Calculated properties

LDA+U gives a nanosheet of SnCdBr$_6$ (remark: doubtful) an electron effective mass of 1.03 electron masses. DFT (LDA) predicts that GeBi$_3$SbTe$_7$ (space group No. 156) ((0001) plane strained biaxially by -1.5%) (remark: doubtful) has an electron effective mass of 0.11 electron masses. DFT-PBEsol gives Mg2H2GeO5 (space group Imm2) (+3% shear strain between [010] and [001]) an electron effective mass of 0.44 electron masses. DFT-PBE predicts that BiLiI$_4$ (space group No. 74) ((001) plane strained biaxially by +0.5%) has an electron effective mass of 0.40 electron masses. LAK gives MoZrO$_5$ (space group No. 107) (remark: doubtful) an electron effective mass of 0.49 electron masses. DFT (r2SCAN) predicts that HgYCsSe$_3$ (space group No. 63) ((001) plane strained biaxially by +1%) has an electron effective mass of 0.27 electron masses. PBE+D3(BJ) gives ordered Na$_{0.5}$Li$_{0.5}$BO$_2$ (space group No. 82) (-1.2% [110] uniaxial strain) (remark: doubtful: the cell isn't fully relaxed) an electron effective mass of 0.65 electron masses. DFT-PBE predicts that Y2HfTiO7 (space group Cm) (at 10 GPa) (remark: doubtful) has an electron effective mass of 2.79 electron masses. DFT-PBEsol gives MnCdTe$_2$ (space group No. 8) (+1.5% [100] uniaxial strain) (remark: doubtful) an electron effective mass of 1.12 electron masses. GFN1-xTB (tight binding) gives a nanosheet of ordered W$_{0.5}$Mo$_{0.5}$Se$_2$ (biaxially strained in plane by +3%) an electron effective mass of 0.51 electron masses. DFT-PBEsol gives ordered Sn$_{0.5}$Ge$_{0.5}$TiO$_4$ (space group No. 47) (+0.8% [001] uniaxial strain) an electron effective mass of 0.52 electron masses. DFT-PBEsol predicts that ordered KTa$_{0.5}$Nb$_{0.5}$O$_3$ (space group No. 225) has an electron effective mass of 0.39 electron masses. DFT-PBEsol predicts that ordered Sc$_{0.75}$In$_{0.25}$N (space group No. 166) has an electron effective mass of 0.42 electron masses. DFT-PBEsol gives MgAgHBr$_2$ (space group No. 10) (remark: doubtful) an electron effective mass of 0.41 electron masses. DFT-PBEsol gives Sn$_3$Zr$_3$N$_8$ (space group No. 146) an electron effective mass of 0.28 electron masses. DFT-PBEsol predicts that ordered Ge$_{1.5}$Si$_{1.5}$N$_4$ (space group No. 5) has an electron effective mass of 0.37 electron masses. AM05 gives InScO$_3$ (space group No. 161) (under 12 GPa pressure) an electron effective mass of 0.41 electron masses. DFT (r2SCAN) gives AlB$_3$As$_4$ (space group No. 38) an electron effective mass of 0.32 electron masses. rev-vdW-DF2 gives ordered SnS$_{0.125}$Se$_{0.5}$Te$_{0.375}$ (space group No. 6) (remark: doubtful) an electron effective mass of 0.17 electron masses. TPSS gives CdPb$_2$As$_2$ (space group No. 36) (+4.5% shear, axes [100] and [001]) an electron effective mass of 0.36 electron masses. DFT (LDA) predicts that Be$_3$HgS$_2$Se$_2$ (space group No. 25) has an electron effective mass of 0.26 electron masses. GLLB-SC predicts that Zn$_2$CdTe$_3$ (space group No. 20) ((100) plane strained biaxially by +1.5%) has an electron effective mass of 0.09 electron masses. DFT (r2SCAN) gives cubic LaAlO3 (space group Pm-3m) an electron effective mass of 0.56 electron masses. DFT (LDA) predicts that GeC$_3$O$_8$ (space group No. 5) (+3% [100] uniaxial strain) has an electron effective mass of 0.90 electron masses. DFT-PBEsol gives Mg6ZnO7 (space group R-3m) (+2% uniaxial strain along [11-20]) an electron effective mass of 0.41 electron masses. PW91 predicts that tetragonal zirconium dioxide (-0.5% [001] uniaxial strain) has an electron effective mass of 0.76 electron masses. DFT (LDA) gives ordered Mg$_{0.2}$Zn$_{0.8}$S (space group No. 160) an electron effective mass of 0.18 electron masses. DFT (r2SCAN) predicts that Ba$_3$B$_2$As$_4$ (space group No. 19) ((010) plane strained biaxially by +2%) (remark: doubtful) has an electron effective mass of 1.19 electron masses. DFT-PBEsol gives ordered In$_{0.5}$Al$_{0.5}$S$_{0.75}$Se$_{0.25}$ (space group No. 6) ((010) plane strained biaxially by -1.5%) an electron effective mass of 0.38 electron masses. DFT-PBE gives Al$_3$Ga$_2$InN$_6$ (space group No. 8) (+4.5% shear, axes [010] and [100]) an electron effective mass of 0.21 electron masses. DFT (LDA) gives AlIn$_2$P$_2$As (space group No. 156) ((0001) plane strained biaxially by +1.5%) an electron effective mass of 0.05 electron masses. DFT (r2SCAN) predicts that Zr$_2$Al$_2$O$_7$ (space group No. 12) (under 12 GPa pressure) has an electron effective mass of 1.26 electron masses.